First-principles data

| crystal | space group | method | λep (r2SCAN) |
|---|---|---|---|
| Hg₄Sr₆Si | P4/mmm | linear response in r2SCAN | 0.36 |
| Ga₄NbZr₇ | P-3m1 | linear response in r2SCAN | 0.49 |